With DFT-r2SCAN, we obtain for a neutral Cu vacancy in Cu3Au4Al [I4/mmm] (Cu-rich) a formation energy of 0.22 eV.
Calculations on Cr1 O48 Sc7 Sr16 W8 [P-1] with r2SCAN+U yield a volume of 12.9 Å³/atom.
With DD-r2SCANH with spin-orbit coupling, we obtain for Ag2S (silver sulphide) [Cmcm] a calculated band gap of 2.21 eV. In the lab, Ag2S (P21/c) shows a band gap of 1.1 eV (approximate value).
With DFT-r2SCAN, we obtain for B2 Mg3 O8 Ti1 [P21/m] a shear modulus of 51 GPa and a Young's modulus of 135 GPa.
Calculations on the (11-1) face of Hg3 Mg8 S12 Sn1 [P1] with DFT-r2SCAN yield a surface energy of 0.47 J/m2.
Calculations on Ca2SnS4 [Pnma] with DFT-HSE06 yield a calculated least direct gap of 3.44 eV.
With DFT-r2SCAN, we obtain for the (010) face of Cu2 Pd1 Ti1 [Pmmn] a work function of 4.53 eV.
With DFT-r2SCAN, we obtain for Co7 Fe3 [C2/m] an energy of the cheapest swap of two unlike atoms of -0.04 eV.
Calculations on wurtzite GaN [P63mc] with DFT-HSE06 yield a calculated band gap of 3.20 eV. As measured, it has a band gap of 3.44 eV (wurtzite, 300 K).
With the study of a defect (r2SCAN, against HSE06's band edges), we obtain for Si on N's site in beta-Si3N4 [P63/m] a defect's formation energy in mid-gap, under the growth that favours it of 5.09 eV.
With r2SCANh, we obtain for Sr4Bi6O19 [I23] a calculated band gap of 1.52 eV.
With RPBE, we obtain for the (112) face of Ba1 Fe1 S5 Sm2 [I4/mcm] an adsorption energy of CO by RPBE of -0.52 eV.
With r2SCAN+U, at the ground state's structure, we obtain for Ba3OSe2 [C2/c] an estimated depth of Ce³⁺'s 5d level below the conduction band of 0.56 eV.
With DFT-r2SCAN, we obtain for N5 O1 Zr6 [C2/m] a density of 7.25 g/cm³, an energy above competing phases of 53 meV/atom, a cohesive energy of 7.14 eV/atom and a states at Fermi level of 0.37 per eV per atom.
Calculations on a neutral S monovacancy (V_S) in Ge1 S4 Sb2 [R-3m] with HSE06+D3 yield a change of the net moment by a vacancy of 0.00 μB.
With DFT-r2SCAN, we obtain for Ca3 N3 Ta1 [Cmcm] a formation energy of -1.25 eV/atom.
Calculations on Mn1 Ni12 Sb3 [P4/mmm] with DFT-r2SCAN yield a formation energy of -0.12 eV/atom.
Calculations on a neutral I monovacancy (V_I) in Hg2 I6 Pb1 [C2/c] (I-rich regime) with r2SCAN+rVV10 yield a formation energy of 1.72 eV.
Calculations on Ag1 In1 Te4 Zn2 [I-42m] with DFT-HSE06 yield a magnetic moment of 0.00 μB/atom.
Calculations on K2 Sb2 Se6 Sn1 [P-3] with DFT-HSE06 yield a calculated least direct gap of 1.66 eV and a calculated band gap with spin-orbit coupling of 1.22 eV.
Calculations on MgAuZn [Cmcm] with r2SCAN+rVV10 yield a magnetic moment of 0.00 μB/atom.
Calculations on a neutral Ag monovacancy (V_Ag) in Ag2 Cd1 Ge1 Se2 Te2 [C2] with DFT-r2SCAN yield a change of the net moment by a vacancy of 0.00 μB.
Calculations on Mn3 Zn11 [Immm] with DFT-r2SCAN yield a formation energy of -0.03 eV/atom.
Calculations on the (0001) face of Bi3 In1 S6 [R3m] with r2SCAN+rVV10 yield a surface energy of 0.14 J/m2.